{"formula": "an O vacancy in amorphous In-Ga-Zn oxide (In:Ga:Zn = 3:1:2)", "case": "mean over samples, Fermi level at the conduction band minimum, against ½O2", "xc": "r²SCAN", "remark": "a learned potential made the glass; not checked against measurements", "lowest formation energy plus long-range migration barrier (charge +2) [eV]": 2.83}
{"formula": "atomic O adsorbed on Si-terminated tetragonal MoSi2(112) precovered with 16.9 Si per nm²", "case": "1.24 nm² cell", "xc": "rev-vdW-DF2", "remark": "the surface itself rearranges; the layer rearranges into a lower form than its reference", "net Bader charge on the adsorbate [e]": -1.62, "work function change on adsorption [eV]": 0.05, "highest harmonic wavenumber of the adsorbate [cm-1]": 677}
{"formula": "CoSi2", "sg": "No. 225", "case": "CaF2-type, [110] compression, all other stresses relaxed to zero", "xc": "r²SCAN", "true compressive stress (at 0.8% compressive strain) [GPa]": 1.66, "true compressive stress (at 2% compressive strain) [GPa]": 3.94, "true compressive stress (at 4% compressive strain) [GPa]": 6.73}
{"formula": "gaseous SnMe3(SiH3)⁺", "case": "doublet, cation of: trimethyl(silyl)tin", "xc": "ωB97X-D3(BJ)", "Sn-C distance (center to ligand) [Å]": 2.111, "Sn-Si distance [Å]": 2.838, "C-Sn-C angle [degrees]": 118, "smallest C-Sn-Si angle [degrees]": 97, "largest C-Sn-Si angle [degrees]": 98}
{"formula": "the gas-phase dissociation Mg(NHMe)2 → Mg(NHMe) + NHMe", "xc": "CCSD(T)//ωB97X-D3(BJ)", "remark": "not checked against measurements", "bond dissociation energy at 0 K [eV]": 3.24}
{"formula": "one Cu atom on freestanding single-layer graphene hosting a DV(555-777) defect", "xc": "r2SCAN+rVV10", "remark": "this method missed its lab check", "binding energy (at its deepest site, against the free atom, positive if bound) [eV]": 1.73, "energy relative to the free atom (at the transition state for passing through) [eV]": 1.63, "energy relative to bulk Cu (at its deepest site) [eV]": 2.41, "energy relative to bulk Cu (at the transition state for passing through) [eV]": 5.77, "energy relative to an adatom on the pristine sheet (at its deepest site) [eV]": -1.10, "energy relative to an adatom on the pristine sheet (at the transition state for passing through) [eV]": 2.26}
{"formula": "amorphous-state HfF4", "case": "reaction Hf* + PMe3(g) → Hf(PMe3)* at a top Hf atom (originally bonded to 6 F), cell area 1.39 nm²", "xc": "r2SCAN+rVV10", "remark": "not checked against measurements; one site of one small amorphous model", "reaction energy of the ligand's uptake [eV]": -1.62}
{"formula": "Si-N bond breaking by H2O (H3PO4-assisted, aqueous, Si3N4 cluster model Si(NHSiH3)(NH2)2-NH2)", "case": "associative pathway, 3 additional explicit waters, etchant concentration 1 mol/L", "xc": "ωB97M-V/SMD//B3LYP-D4", "remark": "this method missed its lab check", "electronic energy of the product complex relative to the separated reactants [kJ/mol]": -147.3}
{"formula": "one palladium atom on a free-standing graphene sheet with a 21.8° tilt boundary of 5- and 7-membered carbon rings", "xc": "rev-vdW-DF2 on r2SCAN+rVV10 geometries", "remark": "the same calculation in r2SCAN+rVV10 missed its lab check", "binding energy (at its deepest site, against the free atom, positive if bound) [eV]": 1.55, "energy relative to the free atom (at the transition state for passing through) [eV]": 4.84, "energy relative to an adatom on the pristine sheet (at its deepest site) [eV]": -0.25, "energy relative to an adatom on the pristine sheet (at the transition state for passing through) [eV]": 6.14}
{"formula": "B4C", "sg": "No. 8", "case": "Ge substitutional on C (Ge_C), substitutional 2a site bonded to 6 B, mean bond length at the site 1.74 Å, atoms exchanged with the pure elemental phases", "xc": "r2SCAN with HSE06 band edges", "remark": "not checked against measurements", "formation energy with Fermi level in mid gap [eV]": 2.54, "most stable charge with Fermi level in mid gap [e]": 0.00}
{"formula": "heterostructure of SiO2 on 4H-SiC with (11-20) substrate orientation", "case": "mean line of the regular Si atoms inside the amorphous SiO2 in a stack", "xc": "HSE06 ΔSCF", "remark": "one small model of the interface; includes this model's interface dipole", "core-level Si 2p binding energy (from the valence band maximum of 4H-SiC, calibrated to one measured line) [eV]": 101.69}
{"formula": "glassy InGaZnO4", "case": "Zn atom (neighbours O at 1.86, 1.91, 1.99 and 2.11 Å; nearest metal In at 2.97 Å; 2.72 Å from the defect) at interstitial H (charge 0; as H on metal; nearest metals Zn at 1.7 Å, Zn at 2.7 Å, Zn at 2.8 Å, Ga at 2.9 Å and Zn at 3.0 Å)", "xc": "LAK on r2SCAN geometries", "remark": "a learned potential made the glass; the isotropic part lacks core polarization; this form is never the stable one in HSE06", "isotropic ⁶⁷Zn hyperfine coupling [MHz]": -8.1, "principal ⁶⁷Zn hyperfine value (smallest in size) [MHz]": -7.6, "principal ⁶⁷Zn hyperfine value (middle in size) [MHz]": -8.1, "principal ⁶⁷Zn hyperfine value (largest in size) [MHz]": -8.6}
{"formula": "HfO2", "sg": "No. 29", "case": "As at an interstitial site (As_i)", "xc": "HSE", "remark": "a lower state may be missing; the guest may have taken a host atom's site; this method missed its lab check", "lowest stable charge [e]": -3}
{"formula": "gas-phase dissociative ionization e⁻ + GaCpMe → GaMe⁺ + Cp + 2 e⁻", "xc": "ωB97M-V//ωB97X-D3(BJ)", "remark": "not checked against measurements", "thermochemical threshold energy at 0 K [eV]": 8.99}
{"formula": "am-SiO2 with a surface F concentration of 4.1 at./nm²", "case": "surface Si atom (bonded to F and 3 O; 1.6 Å below the surface's top heavy atom; one of 4 alike)", "xc": "PBEsol ΔSCF on r2SCAN+rVV10 geometries", "remark": "its lab check passed, but had no case like this; one small patch, and a learned potential made the glass; the surface is metastable, as it has a lower form", "core-level Si 2p3/2 binding energy (from the vacuum level, calibrated to one measured line) [eV]": 109.51, "core-level Si 2p3/2 binding-energy shift (relative to the substrate's own line) [eV]": 0.26}
{"formula": "gas-phase dissociation TaPhF4⁻ → TaPhF3⁻ + F", "xc": "ωB97M-V//ωB97X-D3(BJ)", "remark": "not checked against measurements", "dissociation energy at 0 K [eV]": 5.91}
{"formula": "aqueous cleavage of the Si-O bond of Si(C3H7)(OH)2-OSiH3 (a cluster model of a low-k film or a silane's monolayer) by acid hydrolysis with H3O⁺", "case": "associative pathway, 3 additional explicit waters, etchant concentration 1 mol/L", "xc": "ωB97M-V/C-PCM//B3LYP-D4", "remark": "this method missed its lab check; probably too high, as the hydronium must stay beside the bond", "Gibbs energy of the reactant complex relative to the separated reactants (25 °C) [kJ/mol]": 33.7, "Gibbs energy of the intermediate relative to the separated reactants (adduct, 25 °C) [kJ/mol]": 89.4, "Gibbs energy of the second transition state relative to the separated reactants (Si-O breaks and H transfer, 25 °C) [kJ/mol]": 89.2, "Gibbs energy of the product complex relative to the separated reactants (25 °C) [kJ/mol]": 51.4}
{"formula": "amorphous In-Zn oxide (In:Zn = 1:3)", "case": "O atom (bonded to 2 In and 2 Zn; 3.73 Å from the defect) at an O vacancy holding two H (charge +2; as one H on metal and a hydroxyl; the missing O was bonded to 1 In and 3 Zn; nearest metals Zn at 1.9 Å, Zn at 1.9 Å, In at 2.4 Å, Zn at 2.5 Å and Zn at 3.0 Å)", "xc": "r²SCAN", "remark": "such values missed their lab check; a learned potential made the glass", "quadrupole coupling C_Q of ¹⁷O [MHz]": 3.23, "field-gradient asymmetry η": 0.27}
{"formula": "the gas-phase reaction Sc(N(CH3)2)3 → Sc(N(CH3)2)2(CH3N) + CH3", "xc": "a collision-limit estimate on CCSD(T)//PBE0-D3(BJ) with Lindemann falloff", "remark": "not checked against measurements", "log10 of an upper bound on the rate constant in s⁻¹ (300 °C, in 100 Pa of N2)": -10.9}
{"formula": "WSi2", "sg": "No. 139", "case": "cleavage fracture on (110) planes, C11b-type, cleavage between two mixed W–Si planes spaced 2.27 Å apart", "xc": "r2SCAN+rVV10 on r2SCAN geometries", "remark": "not checked against measurements", "relaxed work of separation (both faces together, in the 1×1 cell) [J/m²]": 5.47, "rigid work of separation (both faces together, unrelaxed) [J/m²]": 5.76, "peak traction (in rigid separation, estimated at r2SCAN's peak opening) [GPa]": 40.2}
{"formula": "silver adatom on graphene", "xc": "r2SCAN+rVV10", "distance to the nearest C atom (at the easiest hop's saddle) [Å]": 2.87, "height above the clean surface's outermost atom (at the easiest hop's saddle) [Å]": 2.81, "Bader charge (at the easiest hop's saddle) [e]": 0.02, "magnitude of its Hirshfeld spin moment (at the easiest hop's saddle) [μB]": 0.86}
{"formula": "Ru(0001) with a quarter monolayer of atomic oxygen adsorbed at hcp hollows in a (2×2) arrangement", "case": "S atom (bonded to H and C, and to Ru of the surface; donating an H bond to O) of intact adsorbed PhSH, surface coverage 0.99 nm⁻²", "xc": "r2SCAN ΔSCF on r2SCAN+rVV10 geometries", "remark": "its lab check passed, but had no case like this; at best metastable, as a reacted form is lower", "core-level S 2p3/2 binding energy (from the Fermi level, calibrated to one measured line) [eV]": 163.54}
{"formula": "AlMo3", "sg": "No. 223", "xc": "r²SCAN", "remark": "not checked against measurements", "Schottky defect formation energy per formula unit (defects far apart) [eV]": 12.90, "antisite pair formation energy (defects far apart) [eV]": 2.73, "Mo Frenkel pair formation energy (defects far apart) [eV]": 10.95, "Al Frenkel pair formation energy (defects far apart) [eV]": 10.24}
{"formula": "bare (111) facet of bixbyite-structured Y2O3", "case": "reaction Y(acac)3* + 3 H* (on O) → Y vacancy holding 3 H + Y(acac)3(g) at a top Y atom (originally bonded to 5 O), cell area 1.94 nm²", "xc": "RPBE//r2SCAN+rVV10", "remark": "not checked against measurements; a state may be metastable", "desorption energy of the etch product [eV]": 0.76}